Simulation summary

Task: estimate the r2SCAN with semicore states result for a Zn atom (bonded to 4 O at 1.90 to 2.16 Å) in underdense amorphous InGaZnO4 of density 5.53 g/cm³ (quenched structure 7, no defects) (remark: such values missed their lab check; a learned potential made the glass).
Answer: nuclear quadrupole coupling constant C_Q of ⁶⁷Zn 32.2 MHz